crystal; symmetry; theory; static k value
LiNb2O5; P-1; PBEsol+U; 29.1